DFT results

formula	symmetry	functional	remark	net magnetization [μB/atom]
Lu4Be3O9	Pnn2	r2SCAN0	-	0.00
NaPrSnSe3	C2	r2SCAN+rVV10	4f moments left out	0.00